Computed values

When SnZnTl₂Te₄ (I4̄2m) is calculated with G₀W₀@r2SCAN (with r2SCAN's spin-orbit coupling added), the calculated lowest direct energy gap at the G0W0 level including spin–orbit interaction is 0.98 eV and the calculated offset of the smallest direct gap above the band gap in G0W0 with SOC is 0.06 eV. We ran G₀W₀@r2SCAN (with r2SCAN's spin-orbit coupling added) on MgKSb (P4/nmm) and found that its calculated lowest direct energy gap at the G0W0 level including spin–orbit interaction is 2.29 eV and its calculated offset of the smallest direct gap above the band gap in G0W0 with SOC is 0.01 eV. When bismuth vanadate (Cc) is calculated with G₀W₀@r2SCAN (with r2SCAN's spin-orbit coupling added), the calculated lowest direct energy gap at the G0W0 level including spin–orbit interaction is 3.92 eV and the calculated offset of the smallest direct gap above the band gap in G0W0 with SOC is 0.21 eV. We ran G₀W₀@r2SCAN (with r2SCAN's spin-orbit coupling added) on lead fluoride (I4₁/amd) and found that its calculated lowest direct energy gap at the G0W0 level including spin–orbit interaction is 6.29 eV and its calculated offset of the smallest direct gap above the band gap in G0W0 with SOC is 0.03 eV. When chalcopyrite MgGeSb₂ is calculated with G₀W₀@r2SCAN (with r2SCAN's spin-orbit coupling added), the calculated lowest direct energy gap at the G0W0 level including spin–orbit interaction is 0.94 eV and the calculated offset of the smallest direct gap above the band gap in G0W0 with SOC is 0.00 eV. When ordered AlTe₀.₅Se₀.₅ (P6₃mc) is calculated with G₀W₀@r2SCAN (with r2SCAN's spin-orbit coupling added), the calculated lowest direct energy gap at the G0W0 level including spin–orbit interaction is 2.53 eV and the calculated offset of the smallest direct gap above the band gap in G0W0 with SOC is 0.52 eV. We ran G₀W₀@r2SCAN on CsCl-type magnesium oxide and found that its calculated lowest direct energy gap at the G0W0 level including spin–orbit interaction is 6.51 eV and its calculated offset of the smallest direct gap above the band gap in G0W0 with SOC is 1.09 eV. We ran G₀W₀@r2SCAN (with r2SCAN's spin-orbit coupling added) on bismuth oxide (I2₁3) and found that its calculated lowest direct energy gap at the G0W0 level including spin–orbit interaction is 2.61 eV and its calculated offset of the smallest direct gap above the band gap in G0W0 with SOC is 0.00 eV. We ran G₀W₀@r2SCAN (with r2SCAN's spin-orbit coupling added) on silver niobate (R3̄) and found that its calculated lowest direct energy gap at the G0W0 level including spin–orbit interaction is 3.92 eV and its calculated offset of the smallest direct gap above the band gap in G0W0 with SOC is 0.04 eV. We ran G₀W₀@r2SCAN (with r2SCAN's spin-orbit coupling added) on HfSe2S (P21/m) and found that its calculated lowest direct energy gap at the G0W0 level including spin–orbit interaction is 1.54 eV and its calculated offset of the smallest direct gap above the band gap in G0W0 with SOC is 0.18 eV. We ran G₀W₀@r2SCAN (with r2SCAN's spin-orbit coupling added) on Tl₂Sb₂SeS₃ (P1̄) and found that its calculated lowest direct energy gap at the G0W0 level including spin–orbit interaction is 0.87 eV and its calculated offset of the smallest direct gap above the band gap in G0W0 with SOC is 0.07 eV. We ran G₀W₀@r2SCAN (with r2SCAN's spin-orbit coupling added) on Fr4HgSb2 (R-3m) and found that its calculated lowest direct energy gap at the G0W0 level including spin–orbit interaction is 1.35 eV and its calculated offset of the smallest direct gap above the band gap in G0W0 with SOC is 0.09 eV.